{"compound": "ReGa2Ge", "space_group": "P42/mnm, #136", "method": "r2SCAN", "formation energy from the elements [eV per atom]": -0.08}